We ran LDA on Li1 N1 O1 Ti1 in Pmmn (remark: doubtful) and found that its mean electronic dielectric constant ε_∞ is 9.288 and its isotropically averaged refractive index n(λ → ∞) is 3.048.
We ran rVV10 on Hf1 Mo1 Se3 Te1 in P3m1 and found that its DOS within ~0.2 eV of E_F is 0.359 states/eV per atom, its modulus of rigidity (Hill average) is 12.92 GPa, its Hill-averaged Young's modulus is 34.75 GPa, its C11 is 76.01 GPa, its C12 is 46.26 GPa and its C13 is 14.79 GPa.
When Ba2 I2 Mg1 S2 in I4/mmm is calculated with SevenNet-0 (machine-learned potential), the volume is 33.3 Å³ per atom.
We ran SevenNet-l3i5 (machine-learned potential) on In2 Mg1 in I4/mcm and found that its volume is 25.6 Å³ per atom.